Computed values

Compound	Symmetry	Case	Method	Remark	Result
TiZr2NbSi4	Pmmm	-	DFT (PBE)	-	density of electronic states g(E) within roughly 0.2 eV on either side of the Fermi level 0.494 states/eV per atom
HfNb5N6	P-6m2	on the lattice of HfZr5N6	LDA (VWN)	-	density of electronic states g(E) within roughly 0.4 eV on either side of the Fermi level 0.356 states/eV per atom
Ga3AlP3Sb	Pmm2	-	DFT-LDA	-	lowest optical phonon frequency at Γ (imaginary shown as negative) 59.92 cm^-1
AlBNSb	P3m1	-	PET-OMat-S (machine-learned potential)	doubtful: it includes the strain energy of another functional's geometry	formation enthalpy 0.07 eV per atom
Na2NCl	P-6m2	-	WC	-	density of electronic states g(E) within roughly 0.2 eV on either side of the Fermi level 0.271 states/eV per atom
CaMgTe2	P3m1	+1.2% biaxial strain in the (0001) plane	DFT (PBEsol)	-	cell volume per atom 38.4 Å³ per atom
CdZnAl4O8	Cm	-	HSE06@PBE	-	calculated band gap Eg 3.72 eV
elpasolite Cs2LiLuCl6	-	-	DFT (PBE)	-	lowest optical phonon frequency at Γ (imaginary shown as negative) 47.39 cm^-1; direction-averaged optical dielectric constant 2.876